Nd6Si4S17 in P-1, #2 by r2SCAN → electron DOS effective mass 5.4 m_0, effective density of states in the conduction band at 300 K 3.1e+20 per cm³, gap to the next-higher conduction band 0.00 eV, effective mass of a hole (m*_h) 7.1 m_0, density of states effective mass of holes 6.6 m_0, N_v at 300 K 4.3e+20 per cm³
MgCaOS in Pca21, #29 by r2SCAN → Mg quadrupolar coupling magnitude 13.1 MHz, max. NQR freq. (Mg) 3.92 MHz, EFG V_zz (O) 1.03 ×10²¹ V/m², η_Q(O) 0.70, O quadrupolar coupling magnitude 0.635 MHz, max. NQR freq. (O) 0.177 MHz